Simulation summary

1. Ni3Pt [Pmmm]: PBEsol λep (minority spin) 0.39, minority-spin transport electron-phonon coupling constant 0.43
2. PdSe6Br2 [P-1], electrons: r2SCAN + SOC (remark: The undoped crystal's own electrons and holes change the coefficient by 10 μV/K or more up to 10¹⁹ per cm³ at 900 K, and the second set's often at heavier doping and lower temperature too. Those values hang on the gap, and on giving electrons and holes the same relaxation time. r2SCAN usually makes a gap too narrow. HSE06 gives these bands a gap of 1.60 eV) Seebeck coefficient at 900 K and a carrier concentration of 1e+18 cm⁻³ -342 uV/K, Seebeck coefficient at 900 K and a carrier concentration of 1e+19 cm⁻³ -529 uV/K, Seebeck coefficient at 900 K and a carrier concentration of 1e+20 cm⁻³ -350 uV/K, Seebeck coefficient at 900 K and a carrier concentration of 1e+21 cm⁻³ -149 uV/K
3. rhombohedral TeSe2 [R-3m], conduction electrons: HSE06 + SOC Seebeck coefficient at 900 K and a carrier concentration of 1e+18 cm⁻³ -71 uV/K, Seebeck coefficient at 900 K and a carrier concentration of 1e+19 cm⁻³ -122 uV/K, Seebeck coefficient at 900 K and a carrier concentration of 1e+20 cm⁻³ -104 uV/K
4. monoclinic lithium indium diphosphate [P21], free holes: r2SCAN + SOC (remark: The holes are so heavy that they may hop rather than move in bands, which the calculation assumes) peak τ-scaled power factor σS²/τ at 300 K 6.7 ×10¹⁰ W/(m K² s), peak τ-scaled power factor σS²/τ at 600 K 5.2 ×10¹⁰ W/(m K² s), peak τ-scaled power factor σS²/τ at 900 K 5.1 ×10¹⁰ W/(m K² s)
5. orthorhombic Au4LaSi2 [Cmmm], inner-shell 2p3/2 electrons of Si atoms: HSE06 BE relative to EF 99.60 eV
6. cubic cobalt(II,III) oxide, at a temperature of 300 K: r2SCAN+U phonon frequency at which cumulative κ_lat reaches 50% of the total 98 cm^-1, phonon frequency at which cumulative κ_lat reaches 90% of the total 258 cm^-1
7. Cu2GaBS4 [I-4], at 300 K: r²SCAN size of cubic forces relative to harmonic forces in per cent for classical thermal motion 17, Γ_4ph as a percentage of Γ_total for heat-carrying phonons 9, coherences' conductivity κC as a percentage of total lattice thermal conductivity 2
8. L12 Cu3Pd, inner-shell 2p electrons of Cu atoms, reference: copper, in space group 225: r²SCAN BE relative to EF 932.29 eV, chemical shift of the core level -0.41 eV, core-level shift excluding final-state screening -0.50 eV, final-state contribution to the core-level shift 0.09 eV
9. trigonal palladium thiophosphate [P-3m1]: r2SCAN+rVV10 and r2SCAN Fröhlich α (electrons) 0.329, polaron binding energy for electrons 15 meV, effective mass of the electron polaron 1.2 mₑ, hole Fröhlich coupling constant 0.399, hole-polaron binding energy Eb 18 meV, polaronic hole mass 1.8 mₑ
10. Ba3LaTa3O12 [R3m]: r²SCAN Kurtz–Perry effective second-harmonic generation coefficient dKP 1.67 pm/V, largest second-harmonic generation d coefficient for all-parallel polarisations 2.41 pm/V, nonlinear optical Miller delta δM 0.033 pm/V
11. rhombohedral RhHoSr3O6 [R-3c], at a temperature of 300 K: r²SCAN frequency below which phonons contribute 50% of κL in 100 nm grains 81 cm^-1, frequency below which phonons contribute 90% of κL in 100 nm grains 198 cm^-1
12. tetragonal thallium gallium diselenide [I4/mcm], free holes: HSE06 + SOC Seebeck coefficient at 300 K and a carrier concentration of 1e+18 cm⁻³ 487 uV/K, Seebeck coefficient at 300 K and a carrier concentration of 1e+19 cm⁻³ 290 uV/K, Seebeck coefficient at 300 K and a carrier concentration of 1e+20 cm⁻³ 107 uV/K, Seebeck coefficient at 300 K and a carrier concentration of 1e+21 cm⁻³ 21 uV/K
13. monoclinic GaSr2GeN [P21/m]: r2SCAN + SOC (remark: The undoped crystal's own electrons and holes change the coefficient by 10 μV/K or more up to 10¹⁸ per cm³ at 300 K, up to 10¹⁹ at 600 K and up to 10²⁰ at 900 K, and the second set's often at heavier doping and lower temperature too. Those values hang on the gap, and on giving electrons and holes the same relaxation time. r2SCAN usually makes a gap too narrow. HSE06 gives these bands a gap of 0.50 eV) undoped conductivity σ divided by scattering time τ at 300 K 0.059 ×10¹⁸ per Ω m s, undoped conductivity σ divided by scattering time τ at 600 K 1.2 ×10¹⁸ per Ω m s, undoped conductivity σ divided by scattering time τ at 900 K 4.1 ×10¹⁸ per Ω m s
14. sillimanite-type lithium zinc fluorosulfate: r²SCAN rms displacement u_rms of S along [100] at T = 298 K 0.086 angstrom, √⟨u_b²⟩ of S at 298 K 0.075 angstrom, square root of the c-axis mean-square displacement (MSD) of S at 298 K 0.090 angstrom, rms displacement u_rms of O along [100] at T = 298 K 0.120 angstrom, √⟨u_b²⟩ of O at 298 K 0.112 angstrom, square root of the c-axis mean-square displacement (MSD) of O at 298 K 0.114 angstrom
15. monoclinic Hg2PCl2 [C2/m]: r2SCAN and r2SCAN+rVV10 frequency of the highest polar LO mode 361 cm^-1
16. MgTiN2 [Pnma], at 600 K: r²SCAN κL ∥ a (within one 100 nm grain) 4.8 W m⁻¹ K⁻¹, intragranular κ_lat along the b axis (grain size 100 nm) 11 W m⁻¹ K⁻¹, lattice thermal conductivity along the c axis within a single 100 nm grain 4.5 W m⁻¹ K⁻¹
17. tetragonal MgEr2Ge2 [P4/mbm]: r2SCAN + SOC (remark: The undoped crystal's own electrons and holes change the coefficient by 10 μV/K or more up to 10²¹ per cm³ at 300 K, up to 10²¹ at 600 K and up to 10²¹ at 900 K, and the second set's often at heavier doping and lower temperature too. Those values hang on the overlap, and on giving electrons and holes the same relaxation time. r2SCAN can close a real gap. In the DFT code and without spin-orbit coupling, HSE06 gives these bands no gap) intrinsic electrical conductivity in the a direction divided by the relaxation time at 300 K 120 ×10¹⁸ per Ω m s, intrinsic electrical conductivity in the a direction divided by the relaxation time at 600 K 120 ×10¹⁸ per Ω m s, intrinsic electrical conductivity in the a direction divided by the relaxation time at 900 K 120 ×10¹⁸ per Ω m s, relaxation-time-normalized electrical conductivity of the undoped crystal parallel to the c axis at 300 K 230 ×10¹⁸ per Ω m s, relaxation-time-normalized electrical conductivity of the undoped crystal parallel to the c axis at 600 K 230 ×10¹⁸ per Ω m s, relaxation-time-normalized electrical conductivity of the undoped crystal parallel to the c axis at 900 K 230 ×10¹⁸ per Ω m s
18. orthorhombic cobalt sulfarsenide [Pca21]: r²SCAN ion-clamped dielectric constant 18.5, lattice contribution to the static dielectric constant 4.02, optical refractive index 4.31, Δn 0.023, electronic zero-frequency reflectivity R(0) 0.388, electronic polarizability αe 8.77 Å³ per formula unit
19. Bi2O2(SO3) [P1]: r²SCAN minimum S–O interatomic distance 1.50 angstrom, minimum Bi–O interatomic distance 2.16 angstrom
20. orthorhombic dibarium silicide [Pnma]: r²SCAN Ba RMS displacement per axis at 298 K 0.145 angstrom, Si RMS displacement per axis at 298 K 0.138 angstrom
21. SrBr2 [P4/n]: r2SCAN+rVV10 (remark: without LO-TO splitting) highest Γ-point phonon frequency 165 cm^-1
22. AlSiSe3 [P-31m], electrons: HSE06 + SOC peak τ-scaled power factor σS²/τ at 300 K 17 ×10¹⁰ W/(m K² s), peak τ-scaled power factor σS²/τ at 600 K 51 ×10¹⁰ W/(m K² s), peak τ-scaled power factor σS²/τ at 900 K 85 ×10¹⁰ W/(m K² s)
23. Sc2O2Te [I4/mmm], holes: HSE06 + SOC peak τ-scaled power factor σS²/τ at 300 K 32 ×10¹⁰ W/(m K² s), peak τ-scaled power factor σS²/τ at 600 K 64 ×10¹⁰ W/(m K² s), peak τ-scaled power factor σS²/τ at 900 K 96 ×10¹⁰ W/(m K² s)
24. monoclinic MnCoY2O6 [P21/c], at a temperature of 600 K: r2SCAN+U κ_lat (a axis) 3.3 W m⁻¹ K⁻¹, lattice thermal conductivity κl in the b direction 3.3 W m⁻¹ K⁻¹, phonon thermal conductivity parallel to c 3.4 W m⁻¹ K⁻¹